Within r²SCAN, matlockite-type SmOCl is found to have an averaged Sm self-IFC of 208 N/m, an averaged O self-IFC of 185 N/m and an averaged Cl self-IFC of 63 N/m.